DFT results

With r2SCAN, we obtain for filled skutterudite Co4SnSb12 a bulk modulus B0 of 91 GPa.
Calculations on monoclinic Cd15Zn16HfSiTe31 [Cm, no. 8] with r2SCAN yield a computed energy gap of 0.9 eV.
Calculations on tetragonal Lu3Co34Ga33 [P4/m, no. 83] with r2SCAN yield a G of 79 GPa and a tensile modulus of 205 GPa.
With r2SCAN, we obtain for Sc3TiN4 [Cmmm] a net magnetic moment μ of 0.0 Bohr magnetons per atom.
With r2SCAN+rVV10, we obtain for Bi3B4Br5 [P1] a net magnetic moment μ of 0.0 Bohr magnetons per atom.
Calculations on triclinic SnTa2SeS4 [P-1, no. 2] with r2SCAN+rVV10 yield a net magnetic moment μ of 0.0 Bohr magnetons per atom.
With RPBE, we obtain for orthorhombic copper monotelluride (remark: on (001)) a RPBE potential of zero charge U_PZC of -0.16 V and a double-layer capacitance (RPBE) of 13.5 μF/cm².
Calculations on the (012) facet of monoclinic Y2HfSnW2O12 [P2, no. 3] with r2SCAN yield a specific surface energy of 0.8 J/m².
With r2SCAN, we obtain for tetragonal Ba3HfO5 [P4/mmm, no. 123] a hole self-trapping energy of 0.61 eV and a self-trapped hole level depth of 1.56 eV.
Calculations on orthorhombic Cu3PSe2S2 [Pmn21, no. 31] with HSE06 yield a volume per atom of 19 Å³/atom.
With HSE06, we obtain for the neutral point defect V_O in monoclinic Li6BiTaO8 [P2, no. 3] a M_tot(with vacancy) − M_tot(pristine) of 0.00 Bohr magnetons.
With HSE06, we obtain for tetragonal Cu2ThTi2O7 [P42212, no. 94] a net magnetic moment μ of 0.0 Bohr magnetons per atom.